Within r2SCAN molecular dynamics, the recoil ejection of Mo from the surface of monolayer of MoS2, with one top S in 16 missing (1.40 nm² slab at 0 K, Mo launched along the outward normal from 1.55 Å below the top atom, 6 bonds to substrate S) (remark: not checked against measurements; it probably has to squeeze past another atom; from the kinematics of one elastic head-on hit from behind, so not a sputtering threshold) is found to have a minimum incident He ion energy to reach the recoil threshold of 145 eV, a minimum incident Ne ion energy to reach the recoil threshold of 38.9 eV, a minimum incident Ar ion energy to reach the recoil threshold of 26.9 eV, a minimum incident Kr ion energy to reach the recoil threshold of 22.4 eV, a minimum incident Xe ion energy to reach the recoil threshold of 22.9 eV and a minimum electron kinetic energy needed to reach the recoil threshold of 611 keV.

The band of the twist of CH2 bonded to C and N (mixed with the rock of CH3 bonded to C; 4 modes per cell) at the reacting site after the step Hf(NEtMe)4 → Hf(NEtMe)3* + NEtMe* on clean Ge(100)-p(2×2) with buckled dimers (1.3 nm² surface cell) was studied in r2SCAN+rVV10 (remark: not checked against measurements; the product may have lower forms), where its IR intensity per cell with the field normal to the surface equals 2.0 km/mol.

an O dangling bond (backed by two Hf) with added H near the interface of amorphous HfO2 on monolayer MoS2 (1.5 Å into the amorphous HfO2 from interface 2) was studied in HISS (remark: one site in one model; a lower structure may be missing; not checked against measurements), where its E_b(H) at constant q = 0 (vs. free H atom, E_b > 0 means bound) equals 5.12 eV, its atomic H binding energy (positive if bound), E_F at the VBM of single-layer MoS2 equals 4.49 eV, its passivation energy relative to a free H atom (positive for binding), mid-gap Fermi level of monolayer MoS2 equals 4.69 eV and its H binding energy vs. the free atom, positive when bound, E_F at the 1L-MoS2 CBM equals 3.62 eV.

Within r2SCAN on HSE06 geometries, N_{i}-Y_{Al} in 2H-AlN (charge +1, spin 1, about C1 symmetry, nucleus: N with 4 Al at 1.84 to 1.91 Å, 2.89 Å from the atom with the most spin) (remark: in a test radical the isotropic part was over 25% off the all-electron value) is found to have a ¹⁴N isotropic hyperfine coupling constant of 3.07 MHz and an axial part b of the ¹⁴N hyperfine interaction (A∥ = a_iso + 2b) of 0.96 MHz.

H_{i}-S_{O} in alpha-quartz SiO2 in P3_221 (charge 0, spin 1/2, about C1 symmetry, nucleus: H with 1 S at 2.21 Å, 3 O at 2.40 to 2.48 Å and 1 Si at 2.53 Å, part of the defect and with the most spin) was studied in hybrid DFT (HSE06) (remark: this charge is never the stable one), where its A_iso(¹H) equals 1277 MHz, its ¹H dipolar hyperfine coupling T (A∥ = a_iso + 2T) equals -3.69 MHz, its integrated spin magnetization in the atom's Voronoi volume equals 0.722 electrons, its net s-electron spin within the atom's projector augmented-wave sphere equals 0.340 electrons and its p-orbital spin population in the atom's PAW sphere equals 0.001 electrons.

diffusion of the interstitial B along the Σ5 (310)[001] symmetric tilt grain boundary in θ-CuAl2 was studied in DFT-PBEsol (remark: not checked against measurements; a path might leave an antisite behind; some host atoms leave their sites in the lowest form), where its energy barrier to migration along [1-30] equals 1.44 eV, its migration barrier along the easiest direction, referenced to bulk equals 0.35 eV and its migration barrier in the easiest direction minus the bulk's, plus the segregation energy equals 0.00 eV.

An O atom (bonded to 4 Zn; 2.78 Å from the defect) at an O vacancy holding one H (charge -1; as H on metal; the missing O was bonded to 1 Ga and 3 Zn; nearest metals Ga at 1.6 Å, Zn at 1.7 Å, Zn at 2.1 Å, Zn at 2.2 Å and Zn at 3.0 Å) in amorphous Ga-Zn oxide (Ga:Zn = 1:5) was studied in HSE06 on r2SCAN geometries (remark: such values missed their lab check; a learned potential made the glass; it may ionize in a larger cell; metals trap two of the electrons, and in HSE06 such forms are almost never as stable as charge +1), where its electric quadrupole coupling constant C_Q of the O-17 nucleus equals -1.86 MHz.

SiHCl3/C54-TiSi2(111) (Si termination, CH3 precoverage 8.8 nm⁻²) (supercell area of 1.36 nm²) was studied in RPBE//rev-vdW-DF2 (remark: the same calculation in rev-vdW-DF2 missed its lab check on clean surfaces; the surface itself rearranges; a pose with a barely broken bond is lower; an adsorbed state may be short-lived; may include a further rebuilding of the surface), where its adsorption energy difference from the bare surface (positive if weaker) equals 0.06 eV.